First-principles data

At the DFT-LDA level, a 2D sheet of SbTeBr [P3m1, No. 156] (1 monolayer) shows a hole mass (harmonic mean over directions) of 0.845 m_e.

According to rVV10, MgPb2I6 [C2/m] has a hole mass (harmonic mean over directions) of 0.671 m_e, a shear modulus (Hill average) of 7.16 GPa, a Young's modulus (Hill average) of 18.84 GPa and a Poisson's ratio (Hill average) of 0.315.

At the r2SCAN+D3(BJ) level, Na$_2$ScO$_6$I [R$\bar{3}$, No. 148] (remark: doubtful) shows a hole mass (harmonic mean over directions) of 3.436 m_e.

At the r²SCAN level, Pb3STeSe [C2/m] (remark: doubtful) shows a hole mass (harmonic mean over directions) of 0.145 m_e.

At the GGA-PBEsol level, BeGeN$_2$ [I$\bar{4}$2d, No. 122] shows a hole mass (harmonic mean over directions) of 0.544 m_e, a shear modulus (Hill average) of 145.4 GPa, a Young's modulus (Hill average) of 351.8 GPa, an elastic constant C11 of 319.2 GPa and an elastic constant C12 of 140.6 GPa.

At the r2SCAN+D3(BJ) level, ZrF4 [Ccce] (remark: doubtful) shows a hole mass (harmonic mean over directions) of 2.841 m_e.

At the GGA-PBEsol level, Mg2TiO4 [P-1] shows a hole mass (harmonic mean over directions) of 0.870 m_e.

At the DFT-LDA level, a 2D sheet of ordered HfS$_{0.5}$Se$_{1.5}$ [Pmn2$_1$, No. 31] (2-layer-thick film) shows a hole mass (harmonic mean over directions) of 0.175 m_e.

According to rVV10, SrMgBiI [R$\bar{3}$m, No. 166] has a hole mass (harmonic mean over directions) of 0.277 m_e, a shear modulus (Hill average) of 12.42 GPa, a Young's modulus (Hill average) of 31.50 GPa, an elastic constant C11 of 46.13 GPa and an elastic constant C12 of 17.12 GPa.

According to mTASK, Cs$_2$Bi$_2$O$_5$ [P1, No. 1] (remark: doubtful) has a hole mass (harmonic mean over directions) of 1.282 m_e.

According to rev-vdW-DF2, Ba$_8$CaSe$_3$Te$_6$ [P31m, No. 157] has a hole mass (harmonic mean over directions) of 0.331 m_e.

According to GGA-PBEsol, Cd2SiGeP3As [P1] has a hole mass (harmonic mean over directions) of 0.187 m_e, a shear modulus (Hill average) of 36.24 GPa, a Young's modulus (Hill average) of 93.45 GPa, a highest zone-centre vibration of the computed cell of 456.6 cm⁻¹, an energy of mixing from Cd2Si2P3As and Cd2Ge2P3As in the C2 structure of -0.109 meV/atom and a Poisson's ratio (Hill average) of 0.289.

According to GGA-PBEsol, K$_2$CdSiTe$_4$ [I$\bar{4}$2m, No. 121] has a hole mass (harmonic mean over directions) of 0.640 m_e, a shear modulus (Hill average) of 10.38 GPa, a Young's modulus (Hill average) of 26.52 GPa, an elastic constant C11 of 32.15 GPa and an elastic constant C12 of 13.29 GPa.

At the r²SCAN level, Cs2SnBrCl3I2 [Fmm2] (remark: doubtful) shows a hole mass (harmonic mean over directions) of 1.018 m_e.

According to BEEF-vdW, Sr$_3$BeN$_2$O [P4/mmm, No. 123] has a hole mass (harmonic mean over directions) of 0.740 m_e.

According to r2SCAN+D3(BJ), Ga2TeSe [P63mc] has a hole mass (harmonic mean over directions) of 0.279 m_e.

According to HLE16, ordered IrAsTe$_{0.75}$Se$_{0.25}$ [R3, No. 146] has a hole mass (harmonic mean over directions) of 0.335 m_e and a median energy of the optical transitions of 2.747 eV.

According to DFT-LDA, Rb2TiBr2Cl4 [I4/mmm] has a hole mass (harmonic mean over directions) of 1.024 m_e and an energy of mixing from Rb2TiBr6 and Rb2TiCl6 in the Fm-3m structure of 3.517 meV/atom.

At the LMBJ level, ordered CdSe$_{0.2}$S$_{0.4}$Te$_{0.4}$ [Cm, No. 8] shows a hole mass (harmonic mean over directions) of 0.538 m_e.

At the r²SCAN level, NaCu$_3$Hg$_2$Ge$_2$S$_8$ [C2, No. 5] shows a hole mass (harmonic mean over directions) of 0.364 m_e and an energy of mixing from Na2HgGeS4 and Cu2HgGeS4 in the I-42m structure of 19.07 meV/atom.

According to r²SCAN, Ir$_4$BiSb$_3$Se$_4$ [R3, No. 146] has a hole mass (harmonic mean over directions) of 0.389 m_e, a median energy of the optical transitions of 3.492 eV and an energy of mixing from IrBiSe and IrSbSe in the P213 structure of 4.272 meV/atom.

At the WC level, CaAl$_2$O$_4$ [P2$_1$/m, No. 11] (remark: doubtful) shows a hole mass (harmonic mean over directions) of 1.135 m_e.

At the GGA-PBEsol level, Mg$_2$ZnS$_2$Se [Cmc2$_1$, No. 36] shows a hole mass (harmonic mean over directions) of 0.579 m_e, a shear modulus (Hill average) of 20.11 GPa, a Young's modulus (Hill average) of 54.30 GPa, a Poisson's ratio (Hill average) of 0.350, a longitudinal speed of sound in a polycrystal of 5.252 km/s and a transverse speed of sound in a polycrystal of 2.523 km/s.

At the r²SCAN level, CsRbAuCl [R3m] shows a hole mass (harmonic mean over directions) of 3.257 m_e.